When a free-standing 2D crystal of zirconium platinum selenide (ZrPtSe₄) [C2/m] (thickness 1 layer) is calculated with HSE06+D3, the electron affinity χ is 4.4 eV. We ran MS1 on the (1 0 0) surface of copper tin sulfide (Cu₂SnS₃) [Cmc2₁] (d_slab = 11.4 Å) and found that its electron affinity χ is 4.4 eV.